crystal, space group, measured, method, result
GdRh3Si2, Imma, -, DFT (r2SCAN), ρ 9.13 g cm⁻³; formation energy ΔEcp relative to the most competing phases -40 meV per atom; crystal binding energy relative to isolated atoms 6.06 eV per atom; electronic DOS g(EF) 0.15 per eV per atom
BeK2S2, P2_1/c, -, DFT (r2SCAN), ρ 1.91 g cm⁻³; formation energy ΔEcp relative to the most competing phases 16 meV per atom; crystal binding energy relative to isolated atoms 3.60 eV per atom
F7GeLiTh, P1, -, DFT (r2SCAN), ρ 5.08 g cm⁻³; formation energy ΔEcp relative to the most competing phases 74 meV per atom; crystal binding energy relative to isolated atoms 5.23 eV per atom
As2CrMg, P-3m1, -, DFT (r2SCAN), ρ 5.09 g cm⁻³; formation energy ΔEcp relative to the most competing phases 58 meV per atom; crystal binding energy relative to isolated atoms 3.21 eV per atom; electronic DOS g(EF) 0.31 per eV per atom
FeO4P, P1, FeO4P (phase not stated): density 3.04 g/cm³, r²SCAN+U, ρ 2.27 g cm⁻³
BaLaSn2Zn2, P-3m1, -, DFT (r2SCAN), ρ 6.16 g cm⁻³; formation energy ΔEcp relative to the most competing phases 15 meV per atom; crystal binding energy relative to isolated atoms 3.26 eV per atom; electronic DOS g(EF) 0.48 per eV per atom
EuSnZn, P6_3/mmc, -, DFT (r2SCAN), ρ 7.11 g cm⁻³; formation energy ΔEcp relative to the most competing phases 7 meV per atom; crystal binding energy relative to isolated atoms 2.92 eV per atom; electronic DOS g(EF) 0.37 per eV per atom
As2Ir, Pa-3, As2Ir (P21/c): density 10.86 g/cm³ (300 K), DFT-PBE, ρ 10.47 g cm⁻³; formation energy ΔEcp relative to the most competing phases 172 meV per atom; crystal binding energy relative to isolated atoms 4.72 eV per atom; electronic DOS g(EF) 0.93 per eV per atom
CsRbTl2F4, I4/mmm, -, DFT (r2SCAN), ρ 7.12 g cm⁻³; formation energy ΔEcp relative to the most competing phases 119 meV per atom; crystal binding energy relative to isolated atoms 3.39 eV per atom
Ir2TaZn, Fm-3m, -, DFT-PBE, ρ 17.08 g cm⁻³; formation energy ΔEcp relative to the most competing phases 89 meV per atom; crystal binding energy relative to isolated atoms 6.40 eV per atom; electronic DOS g(EF) 1.14 per eV per atom
ilmenite-type TiSnO3, R-3, -, r²SCAN+rVV10, ρ 4.69 g cm⁻³; formation energy ΔEcp relative to the most competing phases 27 meV per atom; crystal binding energy relative to isolated atoms 5.97 eV per atom
GaKO2, P4_12_12, GaKO2 (Pbca): density 3.78 g/cm³, DFT (r2SCAN), ρ 3.79 g cm⁻³; formation energy ΔEcp relative to the most competing phases 16 meV per atom; crystal binding energy relative to isolated atoms 4.35 eV per atom
SrNi2P4, Fddd, -, DFT (r2SCAN), ρ 4.68 g cm⁻³; formation energy ΔEcp relative to the most competing phases -27 meV per atom; crystal binding energy relative to isolated atoms 4.25 eV per atom; electronic DOS g(EF) 0.34 per eV per atom
Cs3Mg2F7, I4/mmm, -, DFT (r2SCAN), ρ 4.76 g cm⁻³; formation energy ΔEcp relative to the most competing phases 27 meV per atom; crystal binding energy relative to isolated atoms 4.36 eV per atom
Co8Fe4Zr, I4/mmm, -, DFT (r2SCAN), ρ 8.32 g cm⁻³; formation energy ΔEcp relative to the most competing phases 101 meV per atom; crystal binding energy relative to isolated atoms 4.89 eV per atom; electronic DOS g(EF) 0.78 per eV per atom
I3N3Na4, P-3m1, -, DFT-PBE, ρ 2.55 g cm⁻³; formation energy ΔEcp relative to the most competing phases 89 meV per atom; crystal binding energy relative to isolated atoms 3.12 eV per atom